Computed values

r2SCAN+rVV10 run on hydroxylated α-Al₂O₃(0001) slab bearing 15.3 bridging OH per square nanometer of surface, band of the Al-O stretch of OH bonded to two Al (mixed with the bend of OH bonded to two Al; one mode per cell) at the reacting site after the step O-H* + (O)2HfCl2* → (O)3HfCl* + HCl (earlier: HfCl4 binds at O-H and loses Cl as HCl, then the grafted group loses Cl as HCl to another O-H), cell area 1.4 nm² (remark: not checked against measurements; the product may have lower forms; less sure, as it couples to atoms that were held) finished: infrared intensity (per cell, field normal to the surface) = 22 km/mol
DFT-LDA run on polar orthorhombic (Pca21) HfO₂ with Na on 6.25% of the cation sites and compensating vacancies on 4.69% of the O sites, fully relaxed, one Hf₃₀Na₂O₆₁ SQS, uniform switching through the tetragonal P4_2/nmc structure (remark: not checked against measurements; the tetragonal structure is distorted) finished: switching barrier = 14.6 meV per formula unit, energy of the reversed state relative to the start, with the dopants left in place = 8.8 meV per formula unit, spontaneous polarization (half the charge switched along c) = 38.7 μC/cm²
r2SCAN+rVV10 run on pristine Rh(111) surface, reaction SiCl4 → SiCl3* + Cl* (dissociative adsorption), 0.99 nm² surface cell (remark: r2SCAN+rVV10's magnetism here may be an artefact) finished: Si-Cl distance at the transition state (a bond that the reaction breaks) = 2.07 Å, lower bound on the transition state's imaginary frequency = 139 cm-1
PBEsol on HSE06 geometries run on 4H-SiC (P63mc), As on Si's site next to Si on C's site, 4H polytype, charge 0, spin 1/2, on the hexagonal site of C and the quasi-cubic site of Si, about Cs symmetry, nucleus: As with 3 C at 1.97 to 1.98 Å and 1 Si at 2.21 Å, part of the defect and with the most spin (remark: this charge is never the stable one) finished: quadrupole coupling eQVzz/h of ⁷⁵As = -139 MHz, net spin on the atom (in its Voronoi cell) = 0.129 electrons
PBEsol ΔSCF on r2SCAN+rVV10 geometries run on monoclinic HfO₂(1̄11) fluorinated to 18.3 F atoms/nm², C atom (bonded to 2 H, C and Al; one of 2 alike) of intact adsorbed AlEt3, adsorbed at an areal density of 0.76/nm² (remark: not checked against measurements; the surface is metastable, as it has a lower form; partly dissociated, with a bond stretched by over 18%; a bond of the surface opens) finished: core-level C 1s binding-energy shift (relative to C bonded to 2 H, C and Al in gaseous AlEt3) = 0.11 eV
HSEsol run on MgO (Fm-3m), Li on Mg's site next to Li on Mg's site, in its lowest form at each charge (remark: not checked against measurements) finished: relaxation volume (charge -1, Fermi level at the valence band top) = 0.3 Å³, relaxation volume (charge -1, Fermi level at the conduction band bottom) = -9.8 Å³
DD-r2SCAN run on alpha-GaN, calcium–arsenic complex (Ca_Ga–As_N), lowest formation energy configuration for each q (remark: not checked against measurements) finished: relaxation volume (charge 0) = 26.5 Å³, slope of the formation energy with tensile biaxial strain in the (001) plane (charge 0) = -715 meV/%, slope of the formation energy with tensile strain under uniaxial stress along [100] (charge 0) = -241 meV/%
HSE06-D3(BJ)//r2SCAN+rVV10 run on H-covered Ge(001)-2×1, reaction GaCl3(g) + H* → GaCl2* + HCl(g) (exchange with a surface group; the two bonds swap partners) at a surface Sn atom next to Ge, 2.56 nm² cell (remark: not checked against measurements) finished: adsorption energy before reaction (negative if bound) = -1.05 eV, reaction energy (from the separated reactants to the separated products) = -0.27 eV, reaction energy (from the separated reactants to the adsorbed products, before desorption) = -0.61 eV, desorption energy of the gaseous product = 0.34 eV
LDA + Landauer transport run on Co at the Σ7(321)[1̄11] symmetric tilt GB in fcc Ir, substitutional solute on the Ir site, 3.62 atoms nm⁻² (remark: the same calculation in r2SCAN missed its lab check on pure metals' clean boundaries; what a magnetic solute adds depends strongly on the functional; may not be converged) finished: specific resistance of one spin channel alone (spin up) = 1.60 fΩ m², specific resistance of one spin channel alone (spin down) = 1.50 fΩ m²
r2SCAN+rVV10 run on hydroxylated hexagonal La₂O₃(0001) with a surface OH concentration of 10.0 × 10¹⁴ cm⁻², surface O atom (bonded to H and 3 La; donating an H bond to S; 0.7 Å below the adsorbate-free surface's top heavy atom) beside reacted H2S (split into SH (on La) and H (on O)), adsorbed at an areal density of 0.83/nm² (remark: one of several forms of this termination; the surface is metastable, as it has a lower form; other products may be lower) finished: bond length O-H = 0.98 Å, shortest bond length O-La = 2.42 Å, longest bond length O-La = 2.55 Å, hydrogen-bond length from H to its acceptor (donated to S) = 2.35 Å
r2SCAN+rVV10 run on wurtzite GaN with 8.33% Ca and 8.33% Ti on the cation sublattice, (0001) film with ε_xx = ε_yy = -2% in the film plane, one Ga₄₀Ca₄Ti₄N₄₈ SQS supercell, all dipoles reversed together via the layered hexagonal structure finished: mean travel of the anions relative to the cations = 1.334 Å, effective charge of an anion over its travel = -2.93 e
RPBE run on cubic FeAl (Pm3̄m, no. 221), tensile axis ∥ [100], all other σ_ij = 0 (remark: not checked against measurements; in r2SCAN an instability sets in before the peak) finished: engineering tensile strain at the peak stress = 15 %
r2SCAN+rVV10 with HSE06 band edges run on Ge4SeS3 (P-1), interstitial Mg, an ordered alloy, in the growth that favours it most, with chemical potentials relative to the elements of -2.93 eV for Mg (remark: a lower state may be missing; not checked against measurements) finished: formation energy with Fermi level at valence band top (charge +2) = 1.43 eV, formation energy with Fermi level at valence band top (charge +1) = 2.49 eV
harmonic transition-state theory on RPBE//rev-vdW-DF2 run on the reaction SiHCl3* → SiCl3* + H* on Si-terminated IrSi(011) (axes b < a < c) precovered with 5.1 F per nm², 1.57 nm² cell (remark: may be too fast, as any rise to the separated fragments isn't counted; the reactant is unbound in this method, so this means little) finished: log10 of the forward rate constant in s⁻¹ (200 °C) = 6.2, log10 of the forward rate constant in s⁻¹ (300 °C) = 7.2, log10 of the forward rate constant in s⁻¹ (400 °C) = 8.0
r2SCAN ΔSCF on r2SCAN+rVV10 geometries run on bare rutile TiO2(110), surface Ti atom (bonded to 5 O, and to C of the adsorbate; 0.9 Å below the adsorbate-free surface's top heavy atom) beside the adsorbed product of the step ZnEt2 → ZnEt* + Et*, coverage 0.87 per nm² (remark: its lab check passed, but had no case like this; its calibration, in a metal, may not carry over; the product may have lower forms; less sure, as electrons probably drifted into a level that the hole pulls down; less sure for a transition metal in a compound) finished: core-level Ti 2p3/2 binding energy (from the vacuum level of the adsorbate-free surface, calibrated to one measured line) = 463.24 eV
TASK run on hydrogen at an interstitial site near the junction of monoclinic-phase ZrO₂(001) and amorphous SiO₂, depth of 6.8 Å in amorphous SiO₂ from interface 2, 1 O neighbor(s) in charge state +1, 1 Si neighbor(s) in charge state -1 (remark: one site in one model; a metastable level in HSE06; its depth differs with its charge; the same calculation in HSE06 missed its lab check) finished: transition level above valence band of monoclinic ZrO2 (+1/0) = 4.39 eV
HSE run on an O vacancy with added H near the interface of amorphous La2O3 on amorphous SiO2, 2.4 Å into the amorphous La2O3 from interface 1 (remark: one site in one model; the passivant doesn't stay bonded at the defect; an unsure charge correction; its depth differs with its charge; this method missed its lab check) finished: transition level above valence band of amorphous La2O3 (+3/+1) = 2.84 eV
r²SCAN run on Ga₂O₃ with an amorphous structure, Ga atom (neighbours O at 1.85, 1.86, 1.89 and 1.92 Å; nearest metal Ga at 2.80 Å; 3.62 Å from the defect) at interstitial H (charge +1; as a hydroxyl; nearest metals Ga at 2.3 Å, Ga at 2.3 Å, Ga at 2.5 Å, Ga at 2.5 Å and Ga at 3.1 Å) (remark: not checked against measurements; a learned potential made the glass; without the cell's charged background, about 0.2 eV higher per unit of positive charge; with the core hole its sign may differ) finished: initial-state Ga 1s binding-energy shift (relative to its element's mean in the defect-free film) = 0.19 eV, initial-state Ga 1s binding-energy shift (relative to the same atom without the defect) = 0.30 eV
HSE run on orthorhombic Si₂CN₄ (Aea2, no. 41), molybdenum dopant on a carbon site, each chemical potential set to the energy per atom of the pure element (remark: a hybrid suits this metal reservoir poorly; not checked against measurements) finished: formation energy with Fermi level at valence band top (charge -2) = 10.70 eV, formation energy with Fermi level at valence band top (charge -3) = 15.60 eV
r2SCAN on r2SCAN+rVV10 geometries run on a free-standing (-111) film of 6 cation layers cut from monoclinic (P21/c) ZrO2, bare, doped with 1 Ca for Zr and 1 O vacancy per 44 Å² cell, dopants in the second cation layer (remark: not checked against measurements; includes a move of the O vacancy to the surface) finished: solution energy (taking up rock-salt CaO and giving off monoclinic ZrO2) = 0.468 eV per Ca, change on doping in the vacuum-level step (face near the dopants minus far face) = -0.67 eV
r2SCAN+rVV10 run on α-cristobalite SiO2(101) with 4.9 single silanols per nm², reaction O-AlMe2* + Me2NNH2 → O-AlMe(NHNMe2)* + CH4 (co-reactant's ligand exchange; following O-H* + AlMe3 → O-AlMe2* + CH4; the grafted Al is bonded to one O and one OH of the surface), 1.63 nm² cell (remark: includes a rearrangement of the surface) finished: zero-point correction to the adsorption energy before reaction = 0.03 eV
r2SCAN+rVV10 run on amorphous-phase GeSe₂, one triplet O2 molecule, at rest in the lowest-energy site of one cell, centered 3.32 Å from the nearest atom of the pristine glass, shortest contact O–Ge 3.33 Å (remark: a learned potential made the glass; the search can miss sites where the gas takes an electron or reacts) finished: harmonic wavenumber of the guest with the glass held still (highest mode) = 1580 cm-1, harmonic wavenumber of the guest with the glass held still (2nd highest mode) = 90 cm-1, harmonic wavenumber of the guest with the glass held still (3rd highest mode) = 90 cm-1, harmonic wavenumber of the guest with the glass held still (4th highest mode) = 70 cm-1, harmonic wavenumber of the guest with the glass held still (5th highest mode) = 70 cm-1, harmonic wavenumber of the guest with the glass held still (6th highest mode) = 40 cm-1
transition-state theory on RPBE with PBEsol's prefactor run on Hf monomer at an A step, the kind with square microfacets, on Hf(0001) (remark: the same calculation in r2SCAN+rVV10 missed its lab check on barriers; the slab's magnetism may be an artefact; the prefactor is assumed, and may be tenfold off) finished: rate per path of descending the step by exchange (25 °C) = 0.58 s⁻¹, rate per path of descending the step by exchange (100 °C) = 170 s⁻¹, rate per path of descending the step by exchange (250 °C) = 110000 s⁻¹, rate per path of descending the step by exchange (400 °C) = 3.8e+06 s⁻¹
rev-vdW-DF2 run on Si(OEt)4 adsorbed on bare Ta(110), intact molecule, surface coverage 0.81 nm^-2 (remark: at best metastable, as a reacted form is lower in r2SCAN+rVV10) finished: shortest bond from adsorbate O to surface Ta = 2.10 Å
transition-state theory on HSE06-D3(BJ)//r2SCAN+rVV10 run on otherwise chlorine-covered, 2×1-reconstructed (001) surface of silicon, reaction GeH3SiH3(g) → GeH2SiH3* + H* (dissociative adsorption) at the two atoms of one dimer (bare Si and bare Si), 2.36 nm² supercell (remark: r2SCAN+rVV10 missed its lab check on barriers) finished: log10 of the rate of crossing the barrier in s⁻¹ (from the gas at 1 Torr, per free site, 800 °C) = 4.3, log10 of the rate of crossing the barrier in s⁻¹ (from the gas at 1 Torr, per free site, 1000 °C) = 3.9, log10 of the rate constant of crossing the barrier in s⁻¹ (from the adsorbed state, 400 °C) = 10.4, log10 of the rate constant of crossing the barrier in s⁻¹ (from the adsorbed state, 600 °C) = 10.8, log10 of the rate constant of crossing the barrier in s⁻¹ (from the adsorbed state, 800 °C) = 11.1, log10 of the rate constant of crossing the barrier in s⁻¹ (from the adsorbed state, 1000 °C) = 11.3
RPBE-D3(0) on r2SCAN+rVV10 geometries run on one Cl atom on free-standing single-layer 1H-MoS₂ bearing one top-face O-for-S substitution, permeation TS (remark: bonds of the sheet break open; new bonds form within the sheet) finished: net spin moment = 1 μB
LAK on r2SCAN+rVV10 geometries run on hexagonal 2H-MoSe₂ (P63/mmc) with Mo sites 4.17% occupied by Re (6.7×10²⁰ dopants/cm³), layered bulk, neutral dopants in a periodic supercell, undoped r2SCAN+rVV10 lattice parameters, without SOC (remark: not checked against measurements) finished: calculated band gap of the undoped host = 1.062 eV
HSE06 on r2SCAN geometries run on amorphous 3:2:1 indium-gallium-zinc oxide, O atom (bonded to 2 Ga and 1 Zn; 3.36 Å from the defect) at interstitial H (charge +1; as a hydroxyl; nearest metals Zn at 2.4 Å, Ga at 2.5 Å, Zn at 2.5 Å, In at 2.9 Å and In at 3.1 Å) (remark: such values missed their lab check; a learned potential made the glass) finished: quadrupole coupling C_Q of ¹⁷O = 5.35 MHz
HSE06 on r2SCAN geometries run on amorphous 1:3:2 indium-gallium-zinc oxide, Ga atom (bonded to 4 O; 3.80 Å from the defect) at an O vacancy holding two H (charge +2; as one H on metal and a hydroxyl; the missing O was bonded to 2 Ga and 2 Zn; nearest metals Zn at 1.5 Å, Ga at 1.9 Å, Zn at 2.2 Å, Ga at 2.3 Å and Ga at 3.3 Å) (remark: such values missed their lab check; a learned potential made the glass) finished: quadrupole coupling C_Q of ⁷¹Ga = -19.1 MHz
HSE06 on r2SCAN+rVV10 geometries run on antipolar orthorhombic (Pbca) Hf0.5Zr0.5O2 with Ce on 6.25% of the cation sites, clamped to the polar phase's (001) plane at +3% biaxial strain, in its own lowest orientation, one quasi-random Hf15Zr15Ce2O64 cell (remark: not checked against measurements) finished: energy relative to the polar Pca21 film = -4.8 meV per formula unit
collision-limit rate theory on ωB97M-V//ωB97X-D3(BJ) run on gas-phase ligand-exchange reaction Sc(CH₃)₂Cl + Al(CH₃)₃ → Sc(CH₃)₃ + Al(CH₃)₂Cl (remark: not checked against measurements; no saddle was found, and the real rate may be far lower; the pair may be trapped as a complex) finished: log10 of an upper bound on the rate constant in cm³ molecule⁻¹ s⁻¹ (100 °C, high-pressure limit) = -17.8, log10 of an upper bound on the rate constant in cm³ molecule⁻¹ s⁻¹ (200 °C, high-pressure limit) = -15.8, log10 of an upper bound on the rate constant in cm³ molecule⁻¹ s⁻¹ (300 °C, high-pressure limit) = -14.5, log10 of an upper bound on the rate constant in cm³ molecule⁻¹ s⁻¹ (400 °C, high-pressure limit) = -13.6
r2SCAN+rVV10//rev-vdW-DF2 run on reaction Ta((CH3)3CN)(N(CH3)2)2(NH2)* → Ta((CH3)3CN)(N(CH3)2)2* + NH2* on N-terminated ε-TaN(10-11) (remark: the same calculation in rev-vdW-DF2 missed its lab check; the barrier may be far too high, as the path may not begin at the reactant's lowest pose) finished: activation barrier from the adsorbed reactant = 0.99 eV